We ran DFT (PBEsol) on SrAu2SnSeS3 in P1 (remark: doubtful) and found that its mean electron effective mass is 0.41 electron masses.